DFT results

Compound, Symmetry, System, Method, Remark, Result
"In-Ga-Zn oxide (amorphous, 2:3:1 metal atomic ratio)", -, "Ga atom (bonded to 5 O at 1.84 to 2.06 Å), pristine, quenched model 6", r2SCAN with semicore states, such values missed their lab check; a learned potential made the glass, quadrupole coupling C_Q of ⁷¹Ga -19.2 MHz
"In-Ga-Zn oxide (amorphous, 3:1:2 metal atomic ratio)", -, "O atom (of a hydroxyl; neighbours Zn at 1.88 Å (which has 4 O), Zn at 1.97 Å (5 O); H at 0.972 Å; 0.97 Å from the defect) at interstitial H (charge +1; as a hydroxyl; nearest metals Zn at 2.3 Å, Zn at 2.5 Å, Zn at 2.8 Å, Ga at 3.1 Å and Zn at 3.1 Å)", r²SCAN, "such values missed their lab check; a learned potential made the glass; the sign means little, as η is near 1", quadrupole coupling C_Q of ¹⁷O 6.59 MHz; field-gradient asymmetry η 0.90
one F atom on free-standing graphene with a four-atom hole (one C and its three neighbours) whose 6 rim atoms each carry one H, -, -, r2SCAN+rVV10, r2SCAN+rVV10 missed the one such barrier measured, energy relative to the free atom (at the transition state for passing through) -2.26 eV; energy relative to ½ F2 (at the transition state for passing through) -1.42 eV; energy relative to an adatom on the pristine sheet (at the transition state for passing through) -0.74 eV
reaction Ni(CH2CHCH2)(Cp)* → Ni(CH2CHCH)(Cp)* + H* on Ni-terminated δ-Ni2Si(100) (axes b < a < c) precovered with 22.9 Ni per nm², -, supercell area of 1.05 nm², optB88-vdW//rev-vdW-DF2, "the same calculation in rev-vdW-DF2 missed its lab check on clean surfaces' barriers; the barrier may be too high, as the path starts above the reactants' lowest state; the program warned about an electronic state", energy of the transition state relative to the gas-phase reactant -3.31 eV
cubic Y2O3, Ia-3, "Hf on Y's site next to a vacancy of O, in its lowest form at each charge", HSE06, not checked against measurements, "change in formation energy at a hydrostatic volume change of -1.5% (charge +1, Fermi level at the valence band top) -91 meV; change in formation energy at a hydrostatic volume change of +1.5% (charge +1, Fermi level at the valence band top) 82 meV; change in formation energy at -2% biaxial strain in the (001) plane in the most favourable orientation (charge +1, Fermi level at the valence band top) -114 meV; change in formation energy at +2% biaxial strain in the (001) plane in the most favourable orientation (charge +1, Fermi level at the valence band top) 146 meV; change in formation energy at -1% strain under uniaxial stress along [110] in the most favourable orientation (charge +1, Fermi level at the valence band top) -39 meV; change in formation energy at +1% strain under uniaxial stress along [110] in the most favourable orientation (charge +1, Fermi level at the valence band top) 4 meV"
amorphous In-Zn oxide (In:Zn = 5:1), -, "O atom (bonded to 3 In and 1 Zn; 2.76 Å from the defect) at an O vacancy (charge +2; the missing O was bonded to 3 In; nearest metals In at 2.2 Å, In at 2.4 Å, In at 2.7 Å, Zn at 2.9 Å and In at 3.4 Å)", HSE06 on r2SCAN geometries, such values missed their lab check; a learned potential made the glass, quadrupole coupling C_Q of ¹⁷O 2.97 MHz
perovskite SrTiO3 with 1 Sr replaced by Bi and 1 Ti by Sc in a supercell of 8 formula units, -, "quasi-random site occupation (one cell), zero-stress geometry", HSE06 on r2SCAN+rVV10 geometries, not checked against measurements, energy relative to 0.875 perovskite SrTiO3 + 0.125 perovskite BiScO3 54.7 meV per formula unit
monoclinic CoGe, -, -, r2SCAN with spin–orbit coupling, not checked against measurements, "product ρλ of resistivity and mean free path (constant mean free path, xx, along a) 33.8 ×10⁻¹⁶ Ω m²; product ρλ of resistivity and mean free path (constant mean free path, yy, along b) 6.05 ×10⁻¹⁶ Ω m²; product ρλ of resistivity and mean free path (constant mean free path, zz) 18.6 ×10⁻¹⁶ Ω m²; product ρλ of resistivity and mean free path (constant mean free path, xz) 0.586 ×10⁻¹⁶ Ω m²; product ρλ of resistivity and mean free path (constant mean free path, averaged over directions) 12.1 ×10⁻¹⁶ Ω m²"
monoclinic HfO2, -, "hafnium–oxygen divacancy (V_{Hf}–V_{O}), O site with 3 Hf ligands, mean bond length 2.08 Å, net spin moment 0 μB when the charge is 0 and 1 μB when it is -1, metastable geometry at charge 0", DD-r2SCAN + one-dimensional multiphonon theory with HSE06 coupling, "a lower electronic state was found; one charge is never the lowest (negative U); the carrier changes its orbital on the way; one vibration describes it poorly; the host also self-traps holes; other routes probably dominate; such values missed their lab check badly, and real capture can be far faster", direct multiphonon capture cross-section at 300 K (hole capture at charge -1) 1.3e-23 cm²
α-cristobalite SiO2(101) surface with a single-silanol density of 4.9 nm⁻², -, "reaction O-WF5* + AlMe3 → O-WMeF4* + AlMe2F (ligand swap with a co-reactant; following O-H* + WF6 → O-WF5* + HF; the grafted W is bonded to one O of the surface), 1.63 nm² supercell", r2SCAN+rVV10, not checked against measurements, "adsorption energy before reaction (negative if bound) -1.10 eV; reaction energy (from the separated reactants to the separated products) -0.36 eV; reaction energy (from the separated reactants to the adsorbed products, before desorption) -0.70 eV; desorption energy of the gaseous product 0.34 eV"
amorphous ternary oxide containing gallium and zinc in a mole ratio of 2 to 1, -, "Zn atom (bonded to 4 O; 3.57 Å from the defect) at an O vacancy (charge 0; the missing O was bonded to 3 Ga; nearest metals Ga at 1.4 Å, Ga at 1.6 Å, Ga at 2.0 Å, Zn at 3.4 Å and Ga at 3.5 Å)", HSE06 on r2SCAN geometries, such values missed their lab check; a learned potential made the glass, quadrupole coupling C_Q of ⁶⁷Zn -26.9 MHz
HCOOH adsorbate on Ir(211) predosed with 1.6 hfac per square nanometre, -, "1.82 nm² cell, hfac: hexafluoroacetylacetonate", rev-vdW-DF2, this method missed its lab check on clean surfaces; the clean surface's cell may differ in width, change in adsorption energy from the clean surface (positive if weaker) -0.34 eV
MgZn3Se4, #215, "magnesium-site antimony (Sb_{Mg}), ordered phase of the alloy", HSE06, a charge may not be stable; the host's gap may be too narrow, transition level above valence band (+3/+2) 0.17 eV; transition level below conduction band (+3/+2) 2.46 eV; transition level above valence band (0/-1) 2.54 eV; transition level below conduction band (0/-1) 0.10 eV
corundum (Al2O3), -, "aluminum-site tantalum (Ta_{Al}), total magnetic moment 1 μB for q = -3 and 0 μB for q = -4, metastable configuration at q = -4", DD-r2SCAN, one charge is never the lowest (negative U), transition level above valence band (-3/-4) 9.35 eV; transition level below conduction band (-3/-4) 0.80 eV
NbSi2, #180, gold interstitial defect (Au_{i}), PBEsol on r2SCAN geometries, not checked against measurements, solution energy (against bulk Au) 4.07 eV
otherwise H-terminated Si(110), -, "band of the bend of SiH bonded to three Si (4 modes per cell) beside the reacting site before the step BH3(g) → BH2* + H* (at two bonded surface atoms (bare Si and bare Si)), 1.3 nm² surface cell", rev-vdW-DF2, not checked against measurements, "infrared intensity (per cell, field normal to the surface) 2.6 km/mol"
InAl3P4, #215, "indium-site zirconium (Zr_{In}), ordered phase of the alloy", r²SCAN, -, "distance from the Zr atom to its nearest neighbour, P (charge +1) 2.54 Å; displacement of the Zr atom from the lattice site (charge +1) 0.01 Å; distance from the Zr atom to its nearest neighbour, P (charge 0) 2.54 Å; displacement of the Zr atom from the lattice site (charge 0) 0.01 Å"
CH3CH2OH* dissociation to CH2CH2OH* and H* on the Rh(111) surface with 1.9 preadsorbed EtCp ligands per nm², -, supercell area of 1.57 nm², rev-vdW-DF2, not checked against measurements, reaction energy (each species adsorbed separately) -0.02 eV
reaction [Sc(C3H2O4)(H2O)4]⁺ + C3H2O4²⁻ ⇌ [Sc(C3H2O4)2(H2O)2]⁻ + 2 H2O in aqueous solution, -, "ligand, in any protonation state: malonate", r2SCAN-D4/SMD//B3LYP-D4 with 12 explicit outer waters, the same calculation in ωB97M-V/SMD missed its lab check; the method's mean absolute error on like measurements is 2.9 log units, log10 of the binding constant at 25 °C 4.4
bare (001) face of GaAs with the β-type centered (4×4) reconstruction, -, "reaction Te(C2H5)2(g) → TeC2H5* + C2H5* (dissociative adsorption) at the two atoms of one dimer (bare As and bare As), site: central dimer of a block, cell area: 1.28 nm²", r2SCAN+rVV10, -, length of the new Te-As bond in the product 2.66 Å; length of the new C-As bond in the product 1.98 Å
H interstitial in amorphous In-Sn-Zn-O (In:Sn:Zn = 4:1:1), -, "defect charge -1, H bridging two In at 1.82 and 1.95 Å, H to nearest O 2.67 Å", r²SCAN, a learned potential made the glass; this method's wavenumbers just missed their lab check, highest harmonic wavenumber of H 1586 cm-1; Bader charge of H -0.43 e
amorphous In-Ga-Zn oxide (In:Ga:Zn = 1:2:1), -, "Zn atom (bonded to 4 O; 2.75 Å from the defect) at an O vacancy with one H 3.5 Å away (charge -1; as H on metal; the missing O was bonded to 1 In and 2 Ga; the metals nearest to the vacant site are In at 1.5 Å, Ga at 1.7 Å, In at 2.6 Å, Ga at 2.9 Å and Ga at 3.2 Å)", r²SCAN, "not checked against measurements; a learned potential made the glass; metals trap two of the electrons, and in HSE06 such forms are almost never as stable as charge +1; without the cell's charged background, about 0.2 eV higher per unit of positive charge; with the core hole its sign may differ", initial-state Zn 1s binding-energy shift (relative to its element's mean in the defect-free film) -0.04 eV; initial-state Zn 1s binding-energy shift (relative to the same atom without the defect) -0.06 eV
4H-SiC, -, "carbon-site palladium (Pd_{C}), 4H structure, h site of the C sublattice, 1e20 uncharged defects per cm³, mean over all directions", HSE06 (partly with r2SCAN force constants) + T-matrix and Boltzmann transport, "the same calculation in r2SCAN missed its lab check; from a small supercell, whose images affect the defect strongly", reduction of the lattice thermal conductivity at 300 K 70 %; added thermal resistivity at 300 K 5.0 m K/kW
zinc-blende SiGe, -, "silicon-site silver (Ag_{Si}), an ordered alloy, charge +1, spin 1, about Cs symmetry, nucleus: Si with 4 Ge at 2.38 to 2.40 Å, 6.21 Å from the atom with the most spin, mean of 2 alike", HSE06, -, net spin on the atom (in its Voronoi cell) 0.036 electrons; net s spin on the atom (in its PAW sphere) 0.001 electrons; net p spin on the atom (in its PAW sphere) 0.010 electrons; net d spin on the atom (in its PAW sphere) 0.003 electrons
pristine Ru(0001) slab, -, "band of the symmetric C-H stretch of CH2 bonded to C and three Ru (one mode per cell) at the reacting site after the step ZnEt* → Zn* + Et* (earlier: ZnEt2 dissociates at its bond to Et), 1.0 nm² surface cell", PBEsol, not checked against measurements; the product may have lower forms, "infrared intensity (per cell, field normal to the surface) 1.0 km/mol"
Cu, Fm-3m, "ordered alloy with Os on 1 of 16 Cu sites, neutral Cu15Os cell of symmetry Im-3m, in tension along [110], other stresses relaxed", PBEsol, -, true tensile stress (at 1% tensile strain) 1.46 GPa; true tensile stress (at 2.5% tensile strain) 3.22 GPa; true tensile stress (at 5% tensile strain) 5.05 GPa; true tensile stress (at 6.2% tensile strain) 5.40 GPa; true tensile stress (at 7% tensile strain) 5.44 GPa; true tensile stress (at 7.5% tensile strain) 5.44 GPa
the reaction MoH2(EtCp)2* → MoH(EtCp)2* + H* on Mo(110) precovered with 9.1 O per nm², -, 1.75 nm² cell, harmonic transition-state theory on rev-vdW-DF2, "this method missed its lab check on clean surfaces' barriers; an adsorbate's ring lies on the surface, and has nearly left its metal; may be too fast, as any rise to the separated fragments isn't counted", log10 of the forward rate constant in s⁻¹ (200 °C) 10.4; log10 of the forward rate constant in s⁻¹ (300 °C) 10.8; log10 of the forward rate constant in s⁻¹ (400 °C) 11.1
amorphous In-Ga-Zn oxide (In:Ga:Zn = 3:1:1), -, "O atom (neighbours Zn at 2.06 Å (which has 4 O), In at 2.14 Å (6 O), In at 2.20 Å (5 O), In at 2.22 Å (5 O); 2.68 Å from the defect) at an O vacancy (charge +2; the missing O was bonded to 2 In and 2 Zn; nearest metals Zn at 2.2 Å, In at 2.5 Å, Zn at 2.6 Å, In at 2.7 Å and Zn at 3.6 Å)", LAK with a full core hole on r2SCAN geometries, such values missed their lab check; a learned potential made the glass, shift of the onset of the O K-edge absorption (relative to the same atom without the defect) -0.32 eV; shift of the centroid of the O K-edge absorption (relative to the same atom without the defect) -0.14 eV
Fe replacing Ga near the interface of an amorphous Al2O3 layer on amorphous InGa3Zn2O8, -, "z = 0.4 Å into a-InGa3Zn2O8 (z = 0 at interface 1), bonding neighbors: 4 O", r²SCAN, one site in one model; one charge is only metastable; the glass itself may hold the carrier, transition level above valence band of amorphous InGa3Zn2O8 (0/-1) 2.53 eV
PH3* on Si-terminated Mo5Si3(110), -, -, rev-vdW-DF2, this method missed its lab check on binding energies, harmonic free energy of adsorption at 10 Pa (200 °C) -0.17 eV; harmonic free energy of adsorption at 10 Pa (300 °C) 0.08 eV; harmonic free energy of adsorption at 10 Pa (400 °C) 0.32 eV
pristine (110) face of NiAl, -, "ordered monolayer of the phosphonic acid C8H19O3P (R-PO(OH)2 → RPO3* + H2, R = octyl), 4.33 molecules/nm², 1 per cell", BEEF-vdW on rev-vdW-DF2 geometries, this kind of calculation missed its lab check; such changes were mostly too negative, change in work function on coating -1.94 eV
an extra Ga atom in amorphous Ta50Si20N30, -, "relaxed from the largest voids, mean over sites", r²SCAN, not checked against measurements; a learned potential made the glass, solution energy (against bulk Ga) 0.86 eV